Simulation summary

* MeCpPtMe3 + O2 thermal ALD process for Pt on Pt(111), doses: 10 Pa for 2 s then 100 Pa for 10 s, with 5 s purges: a mean-field microkinetic model on rev-vdW-DF2 (worse than guessing on published processes) (remark: this model missed its lab check; the model has no sink for the precursor's carbon, so any that stays limits growth; self-limited growth) net Pt growth per cycle at 300 °C 2.5 atoms/nm², net Pt growth per cycle at 400 °C 2.5 atoms/nm²